Computed values

PBEsol+DMFT at 600 K, paramagnetic run on monoclinic manganese oxide Mn3O5 (P2/c, no. 13), double counting: following, kelvin: 600 finished: DMFT band gap in the paramagnetic phase = 0.7 eV, maximum persistent local moment μ_loc (one Cartesian component, paramagnetic DMFT) = 3.9 Bohr magnetons, max. local √⟨m_z²⟩ (DMFT) = 3.98 Bohr magnetons
PBEsol+DMFT at 600 K, paramagnetic run on orthorhombic NdMnO3, double counting: following, kelvin: 600 (remark: 4f levels left out; 4f moments left out) finished: DMFT band gap in the paramagnetic phase = 1.1 eV, maximum persistent local moment μ_loc (one Cartesian component, paramagnetic DMFT) = 3.9 Bohr magnetons, max. local √⟨m_z²⟩ (DMFT) = 3.97 Bohr magnetons
PBEsol+DMFT at 600 K, paramagnetic run on cubic sodium manganese oxide Na2MnO4 (Fd-3m, no. 227), double counting: following, kelvin: 600 finished: DMFT band gap in the paramagnetic phase = 0.0 eV, DFT+DMFT mass enhancement factor = 1.9, linear specific-heat coefficient γ (DMFT, per f.u.) = 31.8 mJ/(mol K²), maximum persistent local moment μ_loc (one Cartesian component, paramagnetic DMFT) = 0.8 Bohr magnetons, max. local √⟨m_z²⟩ (DMFT) = 1.91 Bohr magnetons
PBEsol+DMFT at 600 K, paramagnetic run on monoclinic cobalt technetium chloride CoTcCl6 (P2/m, no. 10), double counting: following, kelvin: 600 finished: DMFT band gap in the paramagnetic phase = 1.7 eV, maximum persistent local moment μ_loc (one Cartesian component, paramagnetic DMFT) = 2.9 Bohr magnetons
PBEsol+DMFT at 600 K, paramagnetic run on hexagonal rubidium vanadium bromide Rb3V2Br9 (P6_3/mmc, no. 194), double counting: following, kelvin: 600 finished: DMFT band gap in the paramagnetic phase = 0.4 eV, maximum persistent local moment μ_loc (one Cartesian component, paramagnetic DMFT) = 2.1 Bohr magnetons, max. local √⟨m_z²⟩ (DMFT) = 2.32 Bohr magnetons
PBEsol+DMFT at 600 K, paramagnetic run on BeMnF4 (Cmcm), double counting: following, kelvin: 600 finished: DMFT band gap in the paramagnetic phase = 7.4 eV, maximum persistent local moment μ_loc (one Cartesian component, paramagnetic DMFT) = 4.9 Bohr magnetons, max. local √⟨m_z²⟩ (DMFT) = 4.93 Bohr magnetons
PBEsol+DMFT at 600 K, paramagnetic run on BeMnSiO4 (I-4), double counting: following, kelvin: 600 finished: DMFT band gap in the paramagnetic phase = 5.2 eV, maximum persistent local moment μ_loc (one Cartesian component, paramagnetic DMFT) = 4.9 Bohr magnetons, max. local √⟨m_z²⟩ (DMFT) = 4.88 Bohr magnetons
PBEsol+DMFT at 600 K, paramagnetic run on KY2NiO5 (Pnma), double counting: following, kelvin: 600 finished: DMFT band gap in the paramagnetic phase = 0.7 eV, maximum persistent local moment μ_loc (one Cartesian component, paramagnetic DMFT) = 1.0 Bohr magnetons, max. local √⟨m_z²⟩ (DMFT) = 1.34 Bohr magnetons
PBEsol+DMFT at 600 K, paramagnetic run on KTb2NiO5 (Pnma), double counting: following, kelvin: 600 (remark: 4f levels left out; 4f moments left out) finished: DMFT band gap in the paramagnetic phase = 0.5 eV, maximum persistent local moment μ_loc (one Cartesian component, paramagnetic DMFT) = 1.0 Bohr magnetons, max. local √⟨m_z²⟩ (DMFT) = 1.34 Bohr magnetons
PBEsol+DMFT at 600 K, paramagnetic run on CaFeO2 (P-421m), double counting: following, kelvin: 600 finished: DMFT band gap in the paramagnetic phase = 2.2 eV, maximum persistent local moment μ_loc (one Cartesian component, paramagnetic DMFT) = 3.8 Bohr magnetons, max. local √⟨m_z²⟩ (DMFT) = 3.84 Bohr magnetons
PBEsol+DMFT at 600 K, paramagnetic run on cubic cadmium chromium oxide Cd2CrO4 (Fd-3m, no. 227), double counting: following, kelvin: 600 finished: DMFT band gap in the paramagnetic phase = 1.2 eV, maximum persistent local moment μ_loc (one Cartesian component, paramagnetic DMFT) = 1.9 Bohr magnetons, max. local √⟨m_z²⟩ (DMFT) = 2.22 Bohr magnetons
PBEsol+DMFT at 600 K, paramagnetic run on monoclinic barium iron oxide Ba2FeO4 (P2_1/c, no. 14), double counting: following, kelvin: 600 finished: DMFT band gap in the paramagnetic phase = 0.7 eV, maximum persistent local moment μ_loc (one Cartesian component, paramagnetic DMFT) = 3.7 Bohr magnetons, max. local √⟨m_z²⟩ (DMFT) = 3.83 Bohr magnetons